PbPd2Sn3 (space group P-4m2, no. 115) by r²SCAN => B0 84 GPa
LaAgOTe (space group P4/nmm) by r2SCAN+rVV10 => B0 71 GPa
Al2AsO8V (space group C2, no. 5) by r2SCAN+U => B0 8 GPa
ordered Mg0.5Hg0.5 (space group Pm-3m, no. 221) by r²SCAN => B0 56 GPa
C3Mo2Ti (space group P-3m1, no. 164) by r²SCAN => B0 318 GPa
RbAuO3 (space group Pm-3m), no spin by r²SCAN => B0 119 GPa
Eu2InLi4Sb (space group R-3m, no. 166) by r²SCAN => B0 33 GPa
S2Se9Y6 (space group Pm, no. 6) by r²SCAN => B0 75 GPa